Simulation summary

| Formula | System | Method | Remark | Bader charge of As (with the core hole, counting its charge) [e] |
|---|---|---|---|---|
| bare GaAs(110) | surface As atom (bonded to 3 Ga, and to W of the adsorbate; 0.3 Å below the adsorbate-free surface's top heavy atom) beside the adsorbed product of the step WF6 → WF5* + F*, coverage 0.74 per nm² | r2SCAN on r2SCAN+rVV10 geometries | the product may have lower forms; less sure, as electrons probably drifted into a level that the hole pulls down | -0.77 |